Computed values

## CdSnS2 (space group R3m), sheet, 2 layers thick
PBE+D3 results
harmonic average of the effective mass of holes over crystal directions: 0.279 m_e

## Sb4SSe3Te2 (space group Cm), sheet, 1 monolayer
r²SCAN+D3(BJ) results
harmonic average of the effective mass of holes over crystal directions: 0.513 m_e